dissociation of adsorbed N2H4 into 2 adsorbed NH2 on Rh(111) at a F precoverage of 11.9 nm⁻², surface cell area 1.01 nm²
functional: harmonic transition-state theory on optB88-vdW//rev-vdW-DF2
remark: the same calculation in rev-vdW-DF2 missed its lab check on clean surfaces' barriers; the layer rearranges into a higher form than its reference, and a lower one may exist
common logarithm of the rate constant of the back reaction in s⁻¹ per site, at 300 °C and unit coverages: 1.5

formation of SiHCl2* and Cl* from SiHCl3* on the Ni/Si-terminated NiSi(111) slab with Ni preadsorbed at an areal density of 7.8 nm⁻², surface cell area 1.16 nm²
functional: harmonic transition-state theory on rev-vdW-DF2
remark: this method missed its lab check on clean surfaces' barriers; an adsorbed state may be short-lived; only an estimate, as no saddle converged
common logarithm of the rate constant of the back reaction in s⁻¹ per site, at 300 °C and unit coverages: 1.0

reaction Ir(cod)(Cp)* → Ir(cyclo[CCH2CH2CHCHCH2CH2CH])(Cp)* + H* on Ir(100), cod: 1,5-cyclooctadiene
functional: harmonic transition-state theory on rev-vdW-DF2
remark: this method missed its lab check on barriers; an adsorbate's ring lies on the surface, and has nearly left its metal
common logarithm of the rate constant of the back reaction in s⁻¹ per site, at 300 °C and unit coverages: -21.5

H2* dissociation to 2 H* on Mo(321) + 1.8 PhEt/nm², 1.67 nm² cell, PhEt: ethylbenzene
functional: harmonic transition-state theory on r2SCAN+rVV10//rev-vdW-DF2
remark: the same calculation in rev-vdW-DF2 missed its lab check on clean surfaces' barriers
common logarithm of the rate constant of the back reaction in s⁻¹ per site, at 300 °C and unit coverages: 1.7
log10 of the reactive sticking coefficient at 300 °C, neglecting site blocking by the layer: 0.0